First-principles data

Task: estimate the r²SCAN result for AuPd3 (Cmmm).
Answer: compression modulus 176 GPa

Q: What does r²SCAN give for Mn4ZrFe5 (P4/mmm) (at 6 GPa)?
A: The compression modulus is 31 GPa.

Task: estimate the MACE-MPA-0+D3(BJ) (machine-learned potential) result for LaYScAlO6 (R3).
Answer: compression modulus 168 GPa

Task: estimate the PET-OMat-S (machine-learned potential) result for Zn4Cd2SeTe5 (P3m1, No. 156).
Answer: compression modulus 39 GPa

Q: What does HSE06 give for CsGeBiI6 (P312)?
A: The compression modulus is 9 GPa.

Task: estimate the PBEsol result for intermetallic Sr2MgSn3 (Cm, No. 8).
Answer: compression modulus 38 GPa

Task: estimate the vdW-DF-C09 result for BaPbTe2 (P4/mmm).
Answer: compression modulus 35 GPa

Q: What does PBEsol give for MgPd5Cd2 (I4/mmm) (on the lattice of MgPd5Zn2)?
A: The compression modulus is 228 GPa.

Task: estimate the PET-OMAD-S (machine-learned potential) result for Sc4PTeSeS (P2/m, No. 10).
Answer: compression modulus 89 GPa

Task: estimate the PET-MAD-S 1.6 (machine-learned potential) result for WMo4Si3 (tungsten molybdenum silicide) (I4/mcm, No. 140).
Answer: compression modulus 227 GPa

Q: What does PET-MAD-S 1.6 (machine-learned potential) give for WPSe5 (C2/c, No. 15)?
A: The compression modulus is 42 GPa.

Q: What does PET-OMat-S (machine-learned potential) give for intermetallic MoCo7 (P-6m2, No. 187)?
A: The compression modulus is 178 GPa.

Task: estimate the PBEsol result for NbB (niobium monoboride) (Pnma, No. 62).
Answer: compression modulus 278 GPa

Q: What does r²SCAN give for intermetallic Mn3Pt5 (P4/mmm, No. 123) (remark: not the ground state)?
A: The compression modulus is 195 GPa.

Q: What does PET-OMat-S (machine-learned potential) give for MnSe (manganese(II) selenide) (P63/mmc, No. 194) (remark: not the ground state)?
A: The compression modulus is 27 GPa.

Task: estimate the PET-MAD-S 1.6 (machine-learned potential) result for intermetallic YRuIr (Imma, No. 74).
Answer: compression modulus 160 GPa